Computed values

Compound	Space group	Functional	V/N [A^3/atom]
LiMgH$_2$	P4/mmm	PBEsol	11.8